DFT results

When the gas-phase dissociation Co(CO)2(NO)(NCMe)⁻ → Co(CO)2(NCMe)⁻ + NO (NCMe: acetonitrile) is calculated with ωB97M-V//ωB97X-D3(BJ) (remark: not checked against measurements; the double hybrid and the other functionals disagree; spin-contaminated; the ion is at best metastable), the dissociation energy (T = 0 K) is 1.60 eV.

When the gas-phase release of a singly charged iodine cation from FeI2⁺ to form FeI is calculated with ωB97M-V//ωB97X-D3(BJ) (remark: not checked against measurements; includes a large, rough spin-orbit shift; unsure, as CCSD(T) disagrees; a ground state's spin is unsure), the dissociation energy (T = 0 K) is 4.20 eV.

When the gas-phase dissociation MoHF⁺ → MoH + F⁺ is calculated with ωB97M-V//ωB97X-D3(BJ) (remark: not checked against measurements), the dissociation energy (T = 0 K) is 14.07 eV.

When TaO(OH)3⁻(g) → TaO(OH)2(g) + OH⁻(g) is calculated with ωB97M-V//ωB97X-D3(BJ) (remark: not checked against measurements; the ion is at best metastable), the dissociation energy (T = 0 K) is 3.55 eV.

We ran ωB97M-V//ωB97X-D3(BJ) on the gas-phase dissociation GeMeCl3⁻ → GeMeCl2⁻ + Cl (remark: not checked against measurements) and found that its dissociation energy (T = 0 K) is 2.36 eV.

We ran ωB97M-V//ωB97X-D3(BJ) on the gas-phase dissociation TiCpH3⁻ → TiCpH2 + H⁻ (remark: not checked against measurements) and found that its dissociation energy (T = 0 K) is 2.77 eV.

When the gas-phase dissociation InMe(SMe)⁺ → InMe⁺ + SMe is calculated with ωB97M-V//ωB97X-D3(BJ) (remark: not checked against measurements), the dissociation energy (T = 0 K) is 2.64 eV.

We ran ωB97M-V//ωB97X-D3(BJ) on loss of O⁻ from gaseous MoOBr2⁻ to give MoBr2 (remark: not checked against measurements; unsure, as CCSD(T) disagrees) and found that its dissociation energy (T = 0 K) is 7.33 eV.

We ran ωB97M-V//ωB97X-D3(BJ) on the gas-phase dissociation NH2⁻ → NH + H⁻ (remark: not checked against measurements) and found that its dissociation energy (T = 0 K) is 3.86 eV.

We ran ωB97M-V//ωB97X-D3(BJ) on the gas-phase dissociation ZnMePh⁺ → ZnPh⁺ + CH3 (remark: not checked against measurements) and found that its dissociation energy (T = 0 K) is 1.69 eV.

We ran ωB97M-V//ωB97X-D3(BJ) on loss of Br⁻ from gaseous HfCl2Br⁻ to give HfCl2 (remark: not checked against measurements) and found that its dissociation energy (T = 0 K) is 2.40 eV.

We ran ωB97M-V//ωB97X-D3(BJ) on the gas-phase dissociation HfCl3(NH2)⁺ → HfCl3⁺ + NH2 (remark: not checked against measurements) and found that its dissociation energy (T = 0 K) is 2.59 eV.

We ran ωB97M-V//ωB97X-D3(BJ) on the gas-phase dissociation MoF4⁺ → MoF3 + F⁺ (remark: not checked against measurements) and found that its dissociation energy (T = 0 K) is 12.36 eV.

We ran ωB97M-V//ωB97X-D3(BJ) on the gas-phase dissociation RuCpMe⁻ → RuMe⁻ + Cp (remark: not checked against measurements; a ground state's spin is unsure; spin-contaminated) and found that its dissociation energy (T = 0 K) is 3.55 eV.

When the gas-phase dissociation TiPhCl3⁺ → TiCl3⁺ + Ph is calculated with ωB97M-V//ωB97X-D3(BJ) (remark: not checked against measurements), the dissociation energy (T = 0 K) is 2.55 eV.

When the gas-phase dissociation of the weakly bound complex NHF2⁻ into NF2 and H⁻ is calculated with ωB97M-V//ωB97X-D3(BJ) (remark: not checked against measurements), the dissociation energy (T = 0 K) is 4.14 eV.